Calculated properties

AlTi2VO6 (space group #146) was studied in r2SCAN meta-GGA, where its volume equals 9.9 Å3/atom.